First-principles data

crystal	space group	method	result
CsPb2MnBr8 (cesium lead manganese bromide)	P-1	r²SCAN+U+rVV10	magnetic moment at the Mn site 4.15 Bohr magnetons
intermetallic Cu4AgZn8	I4/mmm	r2SCAN	Im ε_inter at ħω = 3 eV 9.7; Im ε_inter at ħω = 5 eV 4.4